- Mg<sub>3</sub>Se<sub>2</sub>Te (Cc), (33-1) face: r2SCAN+rVV10 surface energy 0.57 J/m2
- HfMoP (P-62m), (20-21) face: r²SCAN surface energy 2.44 J/m2
- GaMn<sub>3</sub> (I4/mmm): r²SCAN net moment 0.86 μB/atom; vs experimental value: saturation moment per atom 0.26 μB (D022)
- B<sub>4</sub>Mo<sub>3</sub>Ti (Amm2): r²SCAN volume 10.3 Å³/atom
- reidite (O<sub>4</sub>SiZr) (I4<sub>1</sub>/a): SCAN net moment 0.00 μB/atom
- A15 Ti3Hg (Pm-3n), (111) surface: r²SCAN work function 3.69 eV
- AgCuGeTe<sub>4</sub>Zn (I-4), (211) face: r²SCAN surface energy 0.35 J/m2
- manganese(II) carbonate (P2/c, No. 13): r2SCAN+U density 3.56 g/cm³, energy above competing phases 35 meV/atom; vs experimental value: MnCO3 (hexagonal, R-3c): density 3.7 g/cm³ (298 K)
- Ge<sub>2</sub>La<sub>3</sub>Ni<sub>2</sub> (Immm): GGA-PBEsol shear modulus 21 GPa, Young's modulus 57 GPa
- SrPbMnS4 (Fdd2): r2SCAN+U energy of formation -1.08 eV/atom
- D023 HfAl3 (I4/mmm): r²SCAN volume 16.9 Å³/atom
- NaNb<sub>6</sub>Se<sub>8</sub> (I-42m), (100) face: r²SCAN surface energy 0.32 J/m2